crystal  system  theory  remark  result
α-cristobalite SiO2(101) with 4.9 single silanols per nm²  reaction O-H* + NbCl5 → O-NbCl4* + HCl (first ligand exchange), 1.63 nm² cell  transition-state theory on rev-vdW-DF2//r2SCAN+rVV10  r2SCAN+rVV10 missed its lab check on barriers  lg(k/s⁻¹) for passage over the barrier from the adsorbed state at 300 °C 8.1; lg(k/s⁻¹) for passage over the barrier from the adsorbed state at 400 °C 8.8
H/Si(001)-(2×1), H-covered everywhere but the reaction site  reaction Ge2H6(g) → GeH3* + GeH3* (dissociative adsorption; GeH3 goes to the Ge atom and GeH3 to the Si atom) at neighbouring atoms of two dimers in one row (bare Si and bare Ge), 2.36 nm² cell  transition-state theory on r2SCAN+rVV10  this method missed its lab check on barriers  common logarithm of the rate constant in s⁻¹ for the adsorbed reactant to cross the barrier at 800 °C 9.6; common logarithm of the rate constant in s⁻¹ for the adsorbed reactant to cross the barrier at 1000 °C 10.0
mono-Cl-terminated Si(100)-(2×1) (one Cl bonded to each dimer atom)  etch step (*Ge)2SiCl2 + Cl(g) → (*Ge)SiCl3 + *Ge• (Cl• breaking the Si-Ge back bond, from the Si side; once the site has reacted with 1 Cl2; Ge in place of two of the site's Si neighbours), 1.18 nm² cell  transition-state theory on HSE06-D3(BJ)//r2SCAN+rVV10 with a CCSD(T) cluster correction  this method missed its lab check on barriers; includes the strain of a crowded layer; semilocal DFT tends to lower or remove radicals' barriers; the path was followed in a higher electronic state; the saddle may be that of another motion  lg(k/s⁻¹) at 25 °C, reactant already adsorbed 11.0; lg(k/s⁻¹) at 250 °C, reactant already adsorbed 11.5
otherwise adsorbate-free AlN(112̄0) surface  reaction H* + H* → H2(g) (recombinative desorption) at two bonded surface atoms (Al-H and N-H), 1.07 nm² cell  transition-state theory on r2SCAN+rVV10  this method missed its lab check on barriers  log10 of the rate coefficient for crossing the barrier, in s⁻¹, at 1100 °C 7.8; log10 of the rate coefficient for crossing the barrier, in s⁻¹, at 1350 °C 8.6; log10 of the rate coefficient for crossing the barrier, in s⁻¹, at 1600 °C 9.2
clean Si₀.₇₅Ge₀.₂₅(001) surface with (2×1) periodicity  reaction Si2H6(g) → Si2H5* + H* (dissociative adsorption) at the two atoms of one dimer (bare Si and bare Si), 2.41 nm² cell  transition-state theory on r2SCAN+rVV10  this method missed its lab check on barriers; one random arrangement of the alloy  common logarithm of the rate constant in s⁻¹ for the adsorbed reactant to cross the barrier at 800 °C 10.7; common logarithm of the rate constant in s⁻¹ for the adsorbed reactant to cross the barrier at 1000 °C 10.9
NH₂/NH-terminated a-Si₃N₄ (4.3 NH₂ nm⁻², 4.3 NH nm⁻²)  etch step (*N)SiF3 + HF(g) + NH3(g) → *NH + NH3(g) + SiF4(g) (HF breaking the last Si-N back bond, with NH3 as the proton's relay; once the site has reacted with 2 HF; the site also has a dative bond to *NH2), at the Si that starts bonded to F at 1.61, F at 1.61, F at 1.63, N at 1.73 and N at 2.15 Å, whose 1.73 Å bond breaks, 1.16 nm² cell  transition-state theory on r2SCAN+rVV10  this method missed its lab check on barriers; a higher saddle may lie on the way; its edge-sharing tetrahedra may be unusually reactive; one patch of a glass that a learned potential made; one site of one small amorphous model; the surface is metastable, as it has a lower form  log10 of the rate constant in s⁻¹ for passage from the adsorbed state through the TS at 25 °C -5.3; log10 of the rate constant in s⁻¹ for passage from the adsorbed state through the TS at 250 °C 2.0; log10 of the rate constant in s⁻¹ for passage from the adsorbed state through the TS at 600 °C 5.8
bare Ge(100)-p(2×2), buckled-dimer reconstruction  reaction Hf(NMe2)3* → Hf(NMe2)2* + NMe2* (further dissociation; following Hf(NMe2)4 → Hf(NMe2)3* + NMe2*; the grafted Hf is bonded to three Ge of the surface), 1.28 nm² cell  transition-state theory on HSE06-D3(BJ)//r2SCAN+rVV10  not checked against measurements  log10 of the rate constant in s⁻¹ from an intermediate at 100 °C -19.1; log10 of the rate constant in s⁻¹ from an intermediate at 200 °C -12.6; log10 of the rate constant in s⁻¹ from an intermediate at 300 °C -8.3; log10 of the rate constant in s⁻¹ from an intermediate at 400 °C -5.4
α-Al₂O₃(0001), hydroxylated, 15.3 bridging OH groups/nm²  reaction O-H* + O-Mg(C5H5)* → (O)2Mg* + CpH (later ligand exchange; following O-H* + MgCp2 → O-Mg(C5H5)* + CpH; the grafted Mg is bonded to one O and two OH of the surface), 1.37 nm² cell  transition-state theory on rev-vdW-DF2//r2SCAN+rVV10  r2SCAN+rVV10 missed its lab check on barriers; the products lie above the transition state  log10 of the rate coefficient for crossing the barrier, in s⁻¹, at 100 °C 3.7; log10 of the rate coefficient for crossing the barrier, in s⁻¹, at 200 °C 5.6; log10 of the rate coefficient for crossing the barrier, in s⁻¹, at 300 °C 6.8; log10 of the rate coefficient for crossing the barrier, in s⁻¹, at 400 °C 7.6
bare monoclinic HfO2(-111)  reaction AlMe3 → AlMe2* + Me* (dissociative adsorption), 1.31 nm² cell  transition-state theory on RPBE//r2SCAN+rVV10  r2SCAN+rVV10 missed its lab check on barriers  lg(k/s⁻¹) for passage over the barrier from the adsorbed state at 100 °C 2.7; lg(k/s⁻¹) for passage over the barrier from the adsorbed state at 200 °C 4.9; lg(k/s⁻¹) for passage over the barrier from the adsorbed state at 300 °C 6.3; lg(k/s⁻¹) for passage over the barrier from the adsorbed state at 400 °C 7.3
clean 2×1-reconstructed Si(001) surface with one Sn impurity just beneath the reaction site  reaction GeH4(g) → GeH3* + H* (dissociative adsorption) at the two atoms of one dimer (bare Si and bare Si), 2.36 nm² cell  transition-state theory on HSE06-D3(BJ)//r2SCAN+rVV10  r2SCAN+rVV10 missed its lab check on barriers  common logarithm of the rate constant in s⁻¹ for the adsorbed reactant to cross the barrier at 800 °C 10.9; common logarithm of the rate constant in s⁻¹ for the adsorbed reactant to cross the barrier at 1000 °C 11.1
Nb(110) with a terrace F coverage of 7.3 nm⁻²  etch step *NbF3 + *F → NbF4(g) (the Nb is an adatom, and takes F from the terrace), 1.23 nm² cell  transition-state theory on rev-vdW-DF2//r2SCAN+rVV10  not checked against measurements; the products lie above the transition state; the saddle may be that of another motion  log10 of the rate coefficient for barrier crossing in s⁻¹ at 25 °C 8.4; log10 of the rate coefficient for barrier crossing in s⁻¹ at 250 °C 10.5; log10 of the rate coefficient for barrier crossing in s⁻¹ at 600 °C 11.6
GaAs (001) (beta2(2x4) reconstruction, otherwise clean)  reaction AsH2* + H* → AsH* + H2(g) (elimination from an adsorbed fragment; the group's H leaves with the other site's H) at a threefold atom at the trench's edge and the dimer atom that it bears (Ga-AsH2 and As-H), 2.55 nm² cell  transition-state theory on HSE06-D3(BJ)//r2SCAN+rVV10  not checked against measurements  log10 of the rate coefficient for crossing the barrier, in s⁻¹, at 400 °C -1.0; log10 of the rate coefficient for crossing the barrier, in s⁻¹, at 550 °C 1.8; log10 of the rate coefficient for crossing the barrier, in s⁻¹, at 700 °C 3.7